Simulation summary

Formula & Space group & Case & Functional & Remark & Result \\
\hline
PdAl & P2_13 & Pd_Al & r2SCAN + dilute-defect thermodynamics & not checked against measurements & effective (Arrhenius) formation energy at 300 °C (stoichiometric crystal) 1.57 eV; effective (Arrhenius) formation energy at 300 °C (0.2 at.% excess Al) 3.14 eV; effective (Arrhenius) formation energy at 300 °C (0.2 at.% excess Pd) 0.00 eV \\
Pd2Al3 & P-3m1 & Al vacancy, site of multiplicity 2 and symmetry 3m. & RPBE + dilute-defect thermodynamics & the same calculation in r2SCAN missed its lab check on diffusion in compounds & effective (Arrhenius) formation energy at 300 °C (stoichiometric crystal) 2.06 eV; effective (Arrhenius) formation energy at 300 °C (0.2 at.% excess Al) 2.26 eV; effective (Arrhenius) formation energy at 300 °C (0.2 at.% excess Pd) 1.73 eV \\
tantalum disilicide & P6_222 & Ta_i, near-⟨1-22⟩ Ta-Si split interstitial on the Si site & PBEsol + dilute-defect thermodynamics & not checked against measurements & effective (Arrhenius) formation energy at 300 °C (stoichiometric crystal) 6.84 eV; effective (Arrhenius) formation energy at 300 °C (0.2 at.% excess Si) 8.96 eV; effective (Arrhenius) formation energy at 300 °C (0.2 at.% excess Ta) 4.71 eV \\
Ni5Al3 & Cmmm & Vac_Ni, Wyckoff multiplicity 4, site symmetry ..2/m, a < b & PBEsol + dilute-defect thermodynamics & the same calculation in r2SCAN missed its lab check on diffusion in compounds & effective (Arrhenius) formation energy at 300 °C (stoichiometric crystal) 1.17 eV; effective (Arrhenius) formation energy at 300 °C (0.2 at.% excess Al) 1.01 eV; effective (Arrhenius) formation energy at 300 °C (0.2 at.% excess Ni) 1.34 eV \\